First-principles data

Q: What does HSE06 give for Ba$_{3}$SrAg$_{4}$Se$_{6}$ [Cm] (biaxial ε$_{∥}$ = -1%, (100) plane)?
A: The lattice constant a is 16.31 angstrom, the b lattice parameter is 4.352 angstrom, the c-axis lattice parameter is 12.83 angstrom, the crystal density is 6.017 g/cc, the mean nearest-neighbor separation is 2.855 angstrom and the shortest bond length from Sr to its first coordination sphere is 3.094 angstrom.

Task: estimate the r2SCAN result for MnIr$_{2}$ [Cmmm].
Answer: lattice constant a 3.830 angstrom, b lattice parameter 11.62 angstrom, c-axis lattice parameter 3.749 angstrom, crystal density 17.50 g/cc, mean nearest-neighbor separation 2.661 angstrom and shortest bond length from Ir to its first coordination sphere 2.644 angstrom

Task: estimate the r2SCAN result for Rb$_{4}$I$_{3}$BrF$_{4}$ [Amm2] ([001] axis strained uniaxially by +1%).
Answer: lattice constant a 5.832 angstrom, b lattice parameter 5.831 angstrom, c-axis lattice parameter 20.98 angstrom, crystal density 4.089 g/cc, mean nearest-neighbor separation 2.650 angstrom and shortest bond length from F to its first coordination sphere 2.473 angstrom

Task: estimate the HSE06 result for InAlGa2O6 [Cm].
Answer: lattice constant a 12.43 angstrom, b lattice parameter 3.091 angstrom, c-axis lattice parameter 5.913 angstrom, crystal density 5.670 g/cc, mean nearest-neighbor separation 1.876 angstrom and lattice angle β of the conventional cell 103.3 °

Task: estimate the r2SCAN result for MnNi3Ga2 [P-3m1].
Answer: lattice constant a 4.069 angstrom, c-axis lattice parameter 5.028 angstrom, crystal density 8.533 g/cc and mean nearest-neighbor separation 2.455 angstrom

Task: estimate the r2SCAN result for A15 V$_{3}$Ir.
Answer: lattice constant a 4.756 angstrom, crystal density 10.65 g/cc, mean nearest-neighbor separation 2.448 angstrom, shortest bond length from Ir to its first coordination sphere 2.659 angstrom and maximum first-shell Ir–neighbour separation r$_{max}$ 2.659 angstrom
In the lab, V3Ir (Pm-3n) shows a = 4.788 Å (A15).

Task: estimate the r2SCAN result for RhAl5 [I4/mcm].
Answer: lattice constant a 6.387 angstrom, c-axis lattice parameter 9.668 angstrom, crystal density 4.005 g/cc and mean nearest-neighbor separation 2.557 angstrom

Q: What does r2SCAN give for ScAlN2 [R-3m] (+2% biaxial strain in the (0001) plane)?
A: The lattice constant a is 3.093 angstrom, the c-axis lattice parameter is 29.50 angstrom, the crystal density is 4.075 g/cc, the mean nearest-neighbor separation is 2.152 angstrom, the shortest bond length from Al to its first coordination sphere is 2.107 angstrom and the maximum first-shell Al–neighbour separation r$_{max}$ is 2.127 angstrom.

Task: estimate the r2SCAN result for ZrPtGe [F-43m] (external pressure of 4.5 GPa).
Answer: lattice constant a 6.115 angstrom, crystal density 10.42 g/cc, mean nearest-neighbor separation 2.648 angstrom, shortest bond length from Zr to its first coordination sphere 2.648 angstrom, maximum first-shell Zr–neighbour separation r$_{max}$ 2.648 angstrom and relative volume change -2.647 %

Q: What does r2SCAN give for LaLuSe$_{3}$ [Pnma]?
A: The lattice constant a is 7.677 angstrom, the b lattice parameter is 10.30 angstrom, the c-axis lattice parameter is 6.958 angstrom, the crystal density is 6.650 g/cc and the mean nearest-neighbor separation is 2.809 angstrom.

Task: estimate the HSE06 result for Cd$_{2}$MnS$_{3}$ [P6$_{3}$mc] (biaxial ε$_{∥}$ = +2%, (11-20) plane) (remark: not the ground state).
Answer: lattice constant a 4.165 angstrom, c-axis lattice parameter 20.41 angstrom, crystal density 4.157 g/cc, mean nearest-neighbor separation 2.513 angstrom, shortest bond length from Cd to its first coordination sphere 2.549 angstrom and maximum first-shell Cd–neighbour separation r$_{max}$ 2.574 angstrom

Q: What does r2SCAN give for α-germanium(II) telluride [R3m] ([11-20] axis strained uniaxially by +2%)?
A: The lattice constant a is 4.192 angstrom, the c-axis lattice parameter is 10.95 angstrom, the crystal density is 5.911 g/cc, the mean nearest-neighbor separation is 2.801 angstrom, the shortest bond length from Ge to its first coordination sphere is 2.801 angstrom and the maximum first-shell Ge–neighbour separation r$_{max}$ is 3.309 angstrom.
Measurements on unstrained GeTe (R3m) find a density of 6.14 g/cm³. Measurements on unstrained GeTe (rhombohedral, R3m) find a = 4.164, c = 10.69 Å (298 K, hexagonal axes).

Task: estimate the r2SCAN result for HgGaSbTe [R3m].
Answer: lattice constant a 4.451 angstrom, c-axis lattice parameter 22.32 angstrom, crystal density 6.759 g/cc, mean nearest-neighbor separation 2.684 angstrom and average distance between Sb and its 4 nearest neighbours 2.705 angstrom

Q: What does r2SCAN give for CaSn$_{2}$ [P-3m1] ([11-20] axis strained uniaxially by +1.5%)?
A: The lattice constant a is 4.475 angstrom, the c-axis lattice parameter is 5.212 angstrom, the crystal density is 5.041 g/cc, the mean nearest-neighbor separation is 3.009 angstrom, the shortest bond length from Ca to its first coordination sphere is 3.249 angstrom and the maximum first-shell Ca–neighbour separation r$_{max}$ is 3.259 angstrom.

Task: estimate the r2SCAN result for TiRhCu [C2/c] (+4.5% biaxial strain in the (010) plane).
Answer: lattice constant a 4.936 angstrom, b lattice parameter 7.633 angstrom, c-axis lattice parameter 5.000 angstrom, crystal density 8.105 g/cc, mean nearest-neighbor separation 2.507 angstrom and shortest bond length from Rh to its first coordination sphere 2.488 angstrom

Q: What does PBEsol give for Ba$_{2}$PtCu [Amm2]?
A: The lattice constant a is 4.521 angstrom, the b lattice parameter is 4.448 angstrom, the c-axis lattice parameter is 11.55 angstrom, the crystal density is 7.623 g/cc and the mean nearest-neighbor separation is 2.893 angstrom.

Task: estimate the r2SCAN result for InAl$_{2}$As$_{3}$ [Imm2] (external pressure of 4 GPa).
Answer: lattice constant a 4.037 angstrom, b lattice parameter 12.12 angstrom, c-axis lattice parameter 5.719 angstrom, crystal density 4.671 g/cc, mean nearest-neighbor separation 2.439 angstrom and shortest bond length from As to its first coordination sphere 2.409 angstrom

Task: estimate the r2SCAN result for ZrMo$_{2}$SiC$_{4}$ [P3m1].
Answer: lattice constant a 3.429 angstrom, c-axis lattice parameter 10.13 angstrom, crystal density 5.783 g/cc, mean nearest-neighbor separation 1.984 angstrom, shortest bond length from Si to its first coordination sphere 1.859 angstrom and maximum first-shell Si–neighbour separation r$_{max}$ 2.040 angstrom

Q: What does r2SCAN give for WZnAl$_{2}$ [I-4m2]?
A: The lattice constant a is 3.703 angstrom, the c-axis lattice parameter is 8.457 angstrom, the crystal density is 8.684 g/cc, the mean nearest-neighbor separation is 2.618 angstrom, the shortest bond length from W to its first coordination sphere is 2.618 angstrom and the maximum first-shell W–neighbour separation r$_{max}$ is 2.810 angstrom.

Q: What does r2SCAN give for TiNi$_{2}$Si$_{2}$ [I4/mmm] (external pressure of 10 GPa)?
A: The lattice constant a is 3.513 angstrom, the c-axis lattice parameter is 9.804 angstrom, the crystal density is 6.078 g/cc, the mean nearest-neighbor separation is 2.312 angstrom and the average distance from the Ti site to its 16 nearest neighbors is 2.868 angstrom.

Task: estimate the r2SCAN result for GaAl4NAs4 [Imm2] (at 6 GPa).
Answer: lattice constant a 3.778 angstrom, b lattice parameter 19.10 angstrom, c-axis lattice parameter 5.205 angstrom, crystal density 4.346 g/cc, mean nearest-neighbor separation 2.202 angstrom and average distance from the N site to its 4 nearest neighbors 2.011 angstrom

Task: estimate the r2SCAN result for Ga$_{2}$NAs [R3m].
Answer: lattice constant a 3.591 angstrom, c-axis lattice parameter 17.97 angstrom, crystal density 5.669 g/cc, mean nearest-neighbor separation 2.091 angstrom, shortest bond length from As to its first coordination sphere 2.333 angstrom and maximum first-shell As–neighbour separation r$_{max}$ 2.442 angstrom

Q: What does r²SCAN+rVV10 give for SnGe$_{2}$Sb$_{2}$Te$_{6}$ [R3m] (external pressure of 2 GPa)?
A: The lattice constant a is 4.207 angstrom, the c-axis lattice parameter is 62.47 angstrom, the crystal density is 6.624 g/cc, the mean nearest-neighbor separation is 2.918 angstrom, the shortest bond length from Ge to its first coordination sphere is 2.793 angstrom and the maximum first-shell Ge–neighbour separation r$_{max}$ is 2.794 angstrom.

Task: estimate the r²SCAN+D3(BJ) result for Mg$_{2}$V$_{2}$IBr$_{7}$ [Cm] (remark: not the ground state).
Answer: lattice constant a 12.73 angstrom, b lattice parameter 7.697 angstrom, c-axis lattice parameter 9.168 angstrom, crystal density 4.272 g/cc, mean nearest-neighbor separation 2.661 angstrom and lattice angle β of the conventional cell 133.6 °

Q: What does r2SCAN give for CdSe (cadmium(II) selenide) [Fm-3m]?
A: The lattice constant a is 5.686 angstrom, the crystal density is 6.917 g/cc, the mean nearest-neighbor separation is 2.843 angstrom, the shortest bond length from Cd to its first coordination sphere is 2.843 angstrom and the maximum first-shell Cd–neighbour separation r$_{max}$ is 2.843 angstrom.
In the lab, CdSe (P63mc) shows a density of 5.66 g/cm³.

Q: What does r2SCAN give for Sc2SeS [P63/mmc]?
A: The lattice constant a is 3.722 angstrom, the c-axis lattice parameter is 12.61 angstrom, the crystal density is 4.411 g/cc and the mean nearest-neighbor separation is 2.614 angstrom.

Q: What does rVV10 give for InGeCrF6 [P3] (-0.75% uniaxial strain along [11-20])?
A: The lattice constant a is 5.704 angstrom, the crystal density is 3.985 g/cc, the mean nearest-neighbor separation is 2.011 angstrom and the mean transverse normal strain is 0.376 %.

Task: estimate the r2SCAN result for ZnSe (zinc monoselenide) [Cmc2$_{1}$].
Answer: lattice constant a 4.000 angstrom, b lattice parameter 6.926 angstrom, c-axis lattice parameter 6.571 angstrom, crystal density 5.266 g/cc, mean nearest-neighbor separation 2.453 angstrom and average distance between Zn and its 4 nearest neighbours 2.454 angstrom
As measured, ZnSe (F-43m) has a density of 5.263 g/cm³.

Q: What does r2SCAN give for Sr$_{3}$SSe$_{2}$ [P-3m1]?
A: The lattice constant a is 4.384 angstrom, the c-axis lattice parameter is 10.75 angstrom, the crystal density is 4.204 g/cc and the mean nearest-neighbor separation is 3.090 angstrom.

Q: What does r2SCAN give for NiAs-type IrSn?
A: The lattice constant a is 3.991 angstrom, the c-axis lattice parameter is 5.631 angstrom, the crystal density is 13.30 g/cc, the mean nearest-neighbor separation is 2.700 angstrom and the average distance between Sn and its 6 nearest neighbours is 2.700 angstrom.
Measurements on it find a = 3.99 Å (NiAs type).

Task: estimate the HSE06 result for ScInAl2O6 [P-3m1] (at 8 GPa).
Answer: lattice constant a 3.200 angstrom, c-axis lattice parameter 11.54 angstrom, crystal density 5.026 g/cc, mean nearest-neighbor separation 1.899 angstrom, shortest bond length from Al to its first coordination sphere 1.834 angstrom and maximum first-shell Al–neighbour separation r$_{max}$ 1.857 angstrom

Task: estimate the r2SCAN result for HfZrN$_{2}$O [I4mm].
Answer: lattice constant a 4.001 angstrom, c-axis lattice parameter 10.95 angstrom, crystal density 5.940 g/cc, mean nearest-neighbor separation 2.026 angstrom, shortest bond length from O to its first coordination sphere 1.943 angstrom and maximum first-shell O–neighbour separation r$_{max}$ 1.962 angstrom